With HSE06 on r2SCAN geometries, we obtain for a Zn atom (bonded to 4 O at 1.87 to 2.13 Å) in amorphous InGaZnO4 (defect-free, melt-quenched sample 8) (remark: such values missed their lab check; a learned potential made the glass) a C_Q(⁶⁷Zn) of 29.6 MHz. With r2SCAN, we obtain for a Zn atom (bonded to 4 O; 3.53 Å from the defect) at interstitial H (charge +1; as a hydroxyl; nearest metals Zn at 2.4 Å, In at 2.8 Å, Zn at 2.8 Å, Zn at 2.8 Å and In at 2.9 Å) in amorphous oxide of In and Zn in the atomic ratio 1:5 (remark: such values missed their lab check; a learned potential made the glass; includes a lasting rearrangement of the glass) a C_Q(⁶⁷Zn) of 29.7 MHz and a ηQ of 0.46.